DFT results

formula	case	functional	remark	result
SiH2Cl2 adsorbed on (111)-oriented, Ni/Si-terminated NiSi after prior adsorption of 8.6 CO per nm²	A = 1.16 nm²	rev-vdW-DF2	the surface itself rearranges	Bader charge on the adsorbate (net) 0.03 e; adsorption-induced work function shift Δφ -0.03 eV; maximum harmonic vibrational wavenumber of the adsorbate 2252 cm^-1
Mo(C6H6)2 adsorbed on Mo(321) with a precoverage of 1.2 C6H6 nm⁻²	A = 1.67 nm²	rev-vdW-DF2	an adsorbate's ring lies on the surface, and has nearly left its metal	Bader charge on the adsorbate (net) -1.93 e; adsorption-induced work function shift Δφ -0.44 eV; maximum harmonic vibrational wavenumber of the adsorbate 3076 cm^-1
Al-terminated Ni2Al3(10-11) slab with adsorbed cyclo[CCHCHCHCH]	-	rev-vdW-DF2	-	Bader charge on the adsorbate (net) -1.48 e; ΔΦ (after minus before adsorption) at one adsorbate per 1.21 nm² 0.02 eV; maximum harmonic vibrational wavenumber of the adsorbate 3127 cm^-1
clean Ru(10-10) surface with adsorbed methanol	molecularly adsorbed at 1.09 per nm²	r2SCAN+rVV10	-	Bader charge on the adsorbate (net, positive for electron loss) 0.04 e; ΔWF on adsorption -0.79 eV